crystal  system  functional  remark  d_min(Al–F) [angstrom]  distance from Al to its farthest bonded F neighbor [angstrom]  interatomic distance between bonded Al and O atoms [angstrom]  minimum substrate–adsorbate bond length d(Al–F) [angstrom]  longest surface–adsorbate Al–F bond [angstrom]
a-Al2O3 (7.2 F/nm²)  surface Al atom (bonded to 2 F and O, and to 2 F of the adsorbate; 0.9 Å below the adsorbate-free surface's top heavy atom) beside reacted NF3 (split into NO (with O from the slab, with no bond to the surface) and 3 × F (on Al)), coverage 0.90 per nm²  r2SCAN+rVV10  one small patch, and a learned potential made the glass; the surface is metastable, as it has a lower form; other products may be lower  1.74  1.78  1.82  1.74  1.85